DFT results

According to RPBE//r2SCAN+rVV10, the vacancy left by removing a top Ga atom (originally bonded to 6 F) and 3 F on sixfold-coordinated site on GaF3(01-12) (2.01 nm² slab cell) (remark: not checked against measurements) has a change in energy once the other metal atoms can change sites of -1.15 eV.

At the HSE06-D3(BJ)//r2SCAN+rVV10 level, the vacancy left by removing a top Cu atom (originally bonded to 1 O) and putting 1 H in its place on bare Cu2O(111) surface (1.24 nm² slab cell) (remark: not checked against measurements; its electronic state is in doubt) shows a change in energy once the other metal atoms can change sites of -0.27 eV.

At the RPBE//r2SCAN+rVV10 level, the vacancy left by removing a top Mg atom (originally bonded to 5 F) and 2 F on (110)-oriented MgF2 surface (1.58 nm² slab cell) (remark: not checked against measurements) shows a change in energy once the other metal atoms can change sites of -0.99 eV.

At the r2SCAN+rVV10 level, the vacancy left by removing a top Al atom (originally bonded to 4 F and 2 O) and 3 F on amorphous AlOF (reconstructed surface, 1.39 nm² cell) (remark: not checked against measurements; one site of one small amorphous model) shows a change in energy once the other metal atoms can change sites of -0.66 eV.

At the HSE06-D3(BJ)//r2SCAN+rVV10 level, the vacancy left by removing a top Zn atom (originally bonded to 4 Cl) and 2 Cl on δ-ZnCl2(100) (1.82 nm² cell) (remark: not checked against measurements) shows a change in energy once the other metal atoms can change sites of -0.80 eV.

According to rev-vdW-DF2//r2SCAN+rVV10, the vacancy left by removing a top Pd atom (originally bonded to 4 Cl) and 2 Cl on α-PdCl2(110) (1.55 nm² slab cell) (remark: not checked against measurements) has a change in energy once the other metal atoms can change sites of -1.23 eV.

At the rev-vdW-DF2//r2SCAN+rVV10 level, the vacancy left by removing a top Al atom (originally bonded to 5 F) and 3 F on α-AlF3(01-12), 5c site (1.92 nm² slab cell) (remark: not checked against measurements) shows a change in energy once the other metal atoms can change sites of -0.35 eV.